Computed values

Task: estimate the HSE06 on r2SCAN geometries result for an In atom (neighbours O at 2.07, 2.10, 2.11, 2.23, 2.41 and 2.54 Å; nearest metal In at 3.13 Å; 5.54 Å from the defect) at an O vacancy holding one H (charge 0; as H on metal; the missing O was bonded to 3 In; nearest metals In at 2.3 Å, In at 2.3 Å, In at 3.0 Å, Zn at 3.2 Å and Ga at 3.2 Å) in low-density amorphous InGaZnO₄ (4.75 g/cm³) (remark: a learned potential made the glass; this form is never the stable one in HSE06).
Answer: local s spin magnetization inside the PAW sphere 0.003 electrons, p component of the local spin magnetization in the PAW sphere -0.001 electrons and d spin density integrated over the atom's PAW sphere 0.000 electrons